Calculated properties

compound & space group & experiment & functional & result \\
\hline
Ba2CuUS5 & Cmc21 & - & r²SCAN+rVV10 & electron effective mass along a 5.6 m₀; electron effective mass along the c axis 12 m₀ \\
KLi2LaCl6 (potassium lithium lanthanum chloride) & R3, no. 146 & - & r²SCAN+rVV10 & magnitude of the La quadrupole coupling constant 36.8 MHz; highest-frequency La NQR line 7.88 MHz \\
MgHgZn2Se4 (magnesium mercury zinc selenide) & I-42m, no. 121 & - & r²SCAN+SOC & VB split-off energy 0.34 eV; hole-band spin splitting 0.00 meV; spin-orbit-induced spin splitting in the conduction band 0.00 meV; conduction band spin splitting parameter α_c 0.06 eV Å \\
C2H8FN4O4P & Cc, no. 9 & - & r²SCAN+rVV10 & average Bader volume per C atom 4.1 Å^3; average Bader volume per H atom 2.5 Å^3; average Bader volume per P atom 2.9 Å^3; average Bader volume per O atom 17.5 Å^3; average Bader volume per N atom 15.5 Å^3; average Bader volume per F atom 15.4 Å^3 \\
Sr4Au9Al13 & P-6m2 & - & r²SCAN & formation energy -0.64 eV atom⁻¹ \\
Rb2VSe5 & C2 & - & r²SCAN+rVV10 shifted to the HSE06 gap & computed energy difference ΔE (absorption onset minus band gap) 0.13 eV; photon energy hν at the 10 per micron onset of direct absorption 1.59 eV; η_max of an ideal 0.5 μm thick solar cell (direct transitions only) 29.3 % \\
Ta-Cr-Mn-Al compound Ta2CrMn8Al & Cm, no. 8 & - & r²SCAN & modulus of rigidity (G) 87.1 GPa; Young modulus 194 GPa; Poisson's ratio 0.11; ρ 8.70 g/cm³; modulus of hydrostatic compression 83.1 GPa; universal anisotropic index 0.08 \\
VO(HPO4)·4H2O & P-1 & - & r²SCAN+U+rVV10 & fully spin-polarised energy range at the top of the valence band 1.70 eV; CBM offset between the two spin channels 0.75 eV \\
Nb4SnB3 (niobium tin boride) & P6_3/mmc, no. 194 & - & r²SCAN & mean Bader effective charge Q_B of Nb 1.27 e; mean Bader effective charge Q_B of Sn -0.60 e; mean Bader effective charge Q_B of B -1.50 e \\
Au6ZnSb & C2/m & - & r²SCAN & lightness (L*) 85; a* coordinate in CIELAB color space 2; b* value 4; CIELAB chroma C* 4 \\
Ag2HgSiSe4 & I-42m & - & GW (G0W0 from r²SCAN) & quasiparticle residue at the top of the valence band 0.71; renormalisation factor Z at the conduction-band minimum 0.74 \\
Nd2Re3B6 (neodymium rhenium boride) & C2/c, no. 15 & - & r²SCAN & Fermi-level DOS projected onto Nd 5d orbitals (per eV per Nd atom) 0.35; Fermi-level DOS projected onto Re 5d orbitals (per eV per Re atom) 0.87; Fermi-level DOS projected onto B 2p orbitals (per eV per B atom) 0.12 \\
Ag2Ba2PSb & P-6m2, no. 187 & - & r²SCAN+rVV10 & principal component of the electric field gradient at the barium site -0.97 ×10²¹ V/m²; (V_xx − V_yy)/V_zz at the Ba site 0.00; magnitude of the Ba quadrupole coupling constant 5.51 MHz; highest-frequency Ba NQR line 2.76 MHz; principal component of the electric field gradient at the antimony site -9.52 ×10²¹ V/m²; (V_xx − V_yy)/V_zz at the Sb site 0.00 \\
Cu2NiSnS4 (copper nickel tin sulfide) & P1, no. 1 & - & r²SCAN & elastic stiffness constant C45 1.8 GPa; elastic stiffness constant C46 -2.7 GPa; elastic stiffness constant C56 11.0 GPa \\
La7Rh4Ir & Cm & - & r²SCAN & elastic stiffness constant C44 7.0 GPa; elastic stiffness constant C55 18.4 GPa; elastic stiffness constant C66 24.4 GPa; elastic stiffness constant C15 -0.2 GPa; elastic stiffness constant C25 0.3 GPa; elastic stiffness constant C35 4.4 GPa \\
TlI (thallium iodide) & Fm-3m, no. 225 & TlI (Cmcm): bulk modulus 17.1 GPa & r²SCAN+rVV10 & band-gap shift per unit pressure -190 meV/GPa; computed V(dE_g/dV) 3.50 eV; computed logarithmic volume derivative of the minimum direct bandgap 3.50 eV; modulus of hydrostatic compression 18.5 GPa \\
Y-In compound YIn8 & I4/mmm, no. 139 & - & r²SCAN & Fermi-level DOS projected onto Y 4d orbitals (per eV per Y atom) 0.75; Fermi-level DOS projected onto In 5s orbitals (per eV per In atom) 0.11; Fermi-level DOS projected onto In 5p orbitals (per eV per In atom) 0.28 \\
Mg-Ag-Ga compound Mg14AgGa & Amm2, no. 38 & - & r²SCAN & Ag 4d electron count per atom (filled states) 9.9; DOS-weighted average of E − E_F over occupied Ag 4d states -5.25 eV; Ga 4s electron count per atom (filled states) 1.8; DOS-weighted average of E − E_F over occupied Ga 4s states -6.07 eV; Ga 4p electron count per atom (filled states) 3.5; DOS-weighted average of E − E_F over occupied Ga 4p states -2.70 eV \\
Ca-Ni-Cu compound CaNi2Cu & R-3m, no. 166 & - & r²SCAN & small-sphere absorption in water over the 400–700 nm range 19 μm²/μm³; small-sphere absorption in water over the 700–1350 nm range 4.8 μm²/μm³ \\
Rb3UCl6 & P21/c & - & r²SCAN+U & computed band gap 2.51 eV \\
Cs2BaUSe4 (cesium barium uranium selenide) & P2/m, no. 10 & - & HSE & computed band gap 2.25 eV \\
GeLa3S6 & Cmc2_1, no. 36 & - & r²SCAN+rVV10 & S 3p electron count per atom (filled states) 4.6; occupied S 3p band center relative to the valence band maximum -3.19 eV \\
Ag2CuPdF6 & P21/c & - & r²SCAN & hole effective mass perpendicular to the ab plane 2.0 m₀; hole effective mass along [100] 7.2 m₀; m*_h,b 8.0 m₀ \\
Ag3CrO8P2 & C2/m, no. 12 & - & r²SCAN+U & splitting between the top valence band and the next same-spin band 0.01 eV \\